DFT results

Formula & Symmetry & Method & Remark & Enthalpy of mixing ΔH$_{mix}$ from the P42/mnm end members NbS$_{2}$ and TaS$_{2}$ [meV/atom] \\
\hline
TaNbS4 & I41md & HISS & doubtful: the cell and its end members may not have kept one structure & -34.50 \\